DFT results

formula	symmetry	system	functional	remark	result
Cr2 Fe1 Se4	C2/m	-	mBEEF	-	computed electronic band gap 0.00 eV
(010) Al6 Co5 Ir1 surface	Cmmm	12.1 Å film	PET-OMat-S (machine-learned potential)	-	surface energy per unit area 2.11 J/m²
O8 Si2 Ti1 Zr1	I-4m2	-	HSE06	-	threshold energy for strong absorption (10 per micrometer) 4.701 eV; optical reflectivity at a wavelength of 589 nm 11.19 %; index of refraction at 589 nm 2.005; optical constant k at λ = 589 nm 0.000; index of refraction at 193 nm 2.094; optical constant k at λ = 193 nm 0.674
mercuric bromide	P-3m1	neutral native bromine interstitial, 27-atom cell, Br-rich	PET-OMat-S (machine-learned potential)	doubtful: it includes the strain energy of another functional's geometry	E_f 1.54 eV
Fe5PtPdNi3	Amm2	(010) surface, 7.2 Å film	PET-OMat-S (machine-learned potential)	-	surface energy per unit area 2.26 J/m²
As2 Co1 La1 Ni1	-	(100)-oriented slab, about 8 Å thick, with Ce for the outermost La	PBEsol	-	spin polarization near E_F 33.07 %
AlIn4P2Sb3	Cm	-	PET-OMat-S (machine-learned potential)	-	incompressibility 46 GPa
Hf1 O6 Ra1 Sn1 Sr1	F-43m	indium at the hafnium position, 1 in 4	revTPSS	-	computed largest E_g near the Fermi energy 3.341 eV; computed highest occupied to lowest unoccupied eigenvalue gap 0.000 eV
Ag3 Ba4 Cu1	Pmm2	neutral barium-site vacancy (next to 3 Ag and 4 Cu), 32-atom cell	r²SCAN	-	mean outward relaxation of the nearest neighbours around the defect 0.064 Å; maximum host-atom displacement Δr_max 0.231 Å
Al2 Fe1 Mn1 Rh2 Ti2	P-4m2	-	vdW-DF-cx	-	electronic density of states near the Fermi level (within about 0.4 eV) 0.691 states/eV per atom; spin polarization near E_F -47.04 %; max. atomic spin moment m_s 0.900 μB
Hf3TiSe8	-	neutral Se vacancy (site 4 of 4) in a sheet, 36-atom cell	r²SCAN	-	thickness excluding van der Waals radii 3.277 Å; mean outward relaxation of the nearest neighbours around the defect 0.381 Å; maximum host-atom displacement Δr_max 0.407 Å
CaSb	P63/mmc	-	r2SCAN+SOC	-	V/N 32.6 Å³/atom